First-principles data

According to r2SCAN0, NaCl-type ytterbium monosulfide has a highest phonon at Γ with LO-TO splitting of 277 cm⁻¹ and a LO phonon at Γ of 277 cm⁻¹. Measurements on it find a zone-centre LO phonon of 272 cm⁻¹ (IR).